DFT results

At the DFT (r2SCAN) level, ScMgAg (space group I4mm) shows an absolute value of eQV_zz/h at the magnesium nucleus of 1.38 MHz, a highest Mg NQR frequency of 0.413 MHz, an electric field gradient Vzz at Ag of -1.09 ×10²¹ V/m² and a silver electric field gradient (EFG) asymmetry parameter of 0.00. According to r²SCAN+rVV10, NaOsH2Br8 (space group C2/m) has an absolute value of eQV_zz/h at the hydrogen nucleus of 0.110 MHz and a highest H NQR frequency of 0.084 MHz. According to r²SCAN+rVV10, BiIn2Se4I (space group Pnma) has an absolute value of eQV_zz/h at the iodine nucleus of 913 MHz and a highest I NQR frequency of 270 MHz. At the DFT (r2SCAN) level, SrCaAu2Zn2 (space group P-3m1) shows an absolute value of eQV_zz/h at the calcium nucleus of 0.672 MHz, a highest Ca NQR frequency of 0.144 MHz, an electric field gradient Vzz at Zn of 8.10 ×10²¹ V/m², a zinc electric field gradient (EFG) asymmetry parameter of 0.00, an absolute value of eQV_zz/h at the zinc nucleus of 23.9 MHz and a highest Zn NQR frequency of 7.16 MHz. At the r²SCAN+rVV10 level, KCaZnBr5 (space group C2/c) shows an absolute value of eQV_zz/h at the calcium nucleus of 2.56 MHz, a highest Ca NQR frequency of 0.546 MHz, an electric field gradient Vzz at Zn of -1.18 ×10²¹ V/m², a zinc electric field gradient (EFG) asymmetry parameter of 0.55, an absolute value of eQV_zz/h at the zinc nucleus of 3.48 MHz and a highest Zn NQR frequency of 0.991 MHz. According to DFT (r2SCAN), Sr2Cu2Sn (space group Immm) has an absolute value of eQV_zz/h at the copper nucleus of 42.7 MHz, a highest Cu NQR frequency of 21.3 MHz, an electric field gradient Vzz at Sn of 2.28 ×10²¹ V/m² and a tin electric field gradient (EFG) asymmetry parameter of 0.31. At the r²SCAN+U+rVV10 level, CsCuCl3 (space group C2/c) shows an absolute value of eQV_zz/h at the copper nucleus of 87.0 MHz and a highest Cu NQR frequency of 44.2 MHz. At the DFT (r2SCAN) level, Pd4GeAs (space group Pnma) shows an absolute value of eQV_zz/h at the arsenic nucleus of 46.7 MHz and a highest As NQR frequency of 26.2 MHz. At the DFT (r2SCAN) level, RbK2GdF6 (space group C2/m) shows an absolute value of eQV_zz/h at the potassium nucleus of 2.50 MHz, a highest K NQR frequency of 1.40 MHz, an electric field gradient Vzz at Gd of -4.30 ×10²¹ V/m², a gadolinium electric field gradient (EFG) asymmetry parameter of 0.66, an absolute value of eQV_zz/h at the gadolinium nucleus of 132 MHz and a highest Gd NQR frequency of 70.6 MHz. According to DFT (r2SCAN), La2Ir4InSb3 (space group P-4m2) has an absolute value of eQV_zz/h at the indium nucleus of 182 MHz and a highest In NQR frequency of 30.3 MHz. According to DFT (r2SCAN), Ti4Ga5Al (space group P4/m) has an absolute value of eQV_zz/h at the aluminum nucleus of 8.25 MHz and a highest Al NQR frequency of 2.47 MHz. At the DFT (r2SCAN) level, ZnGa2Sn2 (space group P4/mbm) shows an absolute value of eQV_zz/h at the gallium nucleus of 12.8 MHz, a highest Ga NQR frequency of 6.96 MHz, an electric field gradient Vzz at Sn of -6.09 ×10²¹ V/m² and a tin electric field gradient (EFG) asymmetry parameter of 0.01. At the DFT (r2SCAN) level, U3Co3Sb4 (space group I-43d) shows an absolute value of eQV_zz/h at the antimony nucleus of 96.7 MHz and a highest Sb NQR frequency of 29.0 MHz. According to DFT (r2SCAN), LaZrFe2Ge2C (space group Cm) has an absolute value of eQV_zz/h at the zirconium nucleus of 18.9 MHz, a highest Zr NQR frequency of 5.25 MHz, an electric field gradient Vzz at C of -1.15 ×10²¹ V/m² and a carbon electric field gradient (EFG) asymmetry parameter of 0.75. At the r²SCAN+rVV10 level, C8H3BrO4Zn (space group P21/c) shows an absolute value of eQV_zz/h at the bromine nucleus of 570 MHz and a highest Br NQR frequency of 286 MHz. At the r²SCAN+rVV10 level, Ca2MgZnBi4 (space group I-4m2) shows an absolute value of eQV_zz/h at the magnesium nucleus of 1.58 MHz, a highest Mg NQR frequency of 0.473 MHz, an electric field gradient Vzz at Zn of 0.11 ×10²¹ V/m², a zinc electric field gradient (EFG) asymmetry parameter of 0.00, an absolute value of eQV_zz/h at the zinc nucleus of 0.327 MHz and a highest Zn NQR frequency of 0.098 MHz. According to DFT (r2SCAN), CaTiIr2Si (space group I-4m2) has an absolute value of eQV_zz/h at the titanium nucleus of 6.55 MHz, a highest Ti NQR frequency of 1.40 MHz, an electric field gradient Vzz at Si of 0.83 ×10²¹ V/m² and a silicon electric field gradient (EFG) asymmetry parameter of 0.00. According to DFT (r2SCAN), Ca5Ge2As (space group I4/mcm) has an absolute value of eQV_zz/h at the arsenic nucleus of 11.7 MHz and a highest As NQR frequency of 5.86 MHz. According to DFT (r2SCAN), TiZn3 (space group P6_3/mmc) has an absolute value of eQV_zz/h at the zinc nucleus of 12.1 MHz and a highest Zn NQR frequency of 3.47 MHz. At the DFT (r2SCAN) level, Ca2MgSbO6 (space group P2_1/c) shows an absolute value of eQV_zz/h at the magnesium nucleus of 2.10 MHz, a highest Mg NQR frequency of 0.556 MHz, an electric field gradient Vzz at Sb of -1.49 ×10²¹ V/m², an antimony electric field gradient (EFG) asymmetry parameter of 0.33, an absolute value of eQV_zz/h at the antimony nucleus of 19.6 MHz and a highest Sb NQR frequency of 5.75 MHz. According to DFT (r2SCAN), CsZnF3 (space group P6_3/mmc) has an absolute value of eQV_zz/h at the zinc nucleus of 6.08 MHz, a highest Zn NQR frequency of 1.82 MHz, an electric field gradient Vzz at F of -5.44 ×10²¹ V/m² and a fluorine electric field gradient (EFG) asymmetry parameter of 0.01. At the r²SCAN+rVV10 level, KLiPu2Te4 (space group Cmcm) shows an absolute value of eQV_zz/h at the lithium nucleus of 0.044 MHz and a highest Li NQR frequency of 0.024 MHz. According to r²SCAN+rVV10, MgCl2·4H2O (space group Pbcn) has an absolute value of eQV_zz/h at the chlorine nucleus of 4.34 MHz and a highest Cl NQR frequency of 2.34 MHz. According to DFT (r2SCAN), YAcCo4B4 (space group P4/mmm) has an absolute value of eQV_zz/h at the cobalt nucleus of 14.2 MHz and a highest Co NQR frequency of 3.03 MHz.